PET-OMAD-S (machine-learned potential) run on Tl3In2I5 (C2/m), neutral I_i, 30-atom cell, from the pure elements finished: defect formation energy = -0.1 eV
r2SCAN run on Y6In2CO (Fm-3m), neutral In_i, 30-atom cell, from the pure elements finished: defect formation energy = 3.7 eV